Calculated properties

We ran r2SCAN+rVV10 on the (100) monoclinic As2Se3 surface (C2/m, No. 12) (Se termination above As) and found that its tensile surface stress averaged over directions is 0.1 N/m.
When the (103) tetragonal Ru2LaAs2 surface (I4/mmm, No. 139) (Ru termination above As) is calculated with r2SCAN meta-GGA, the tensile surface stress averaged over directions is 0.1 N/m.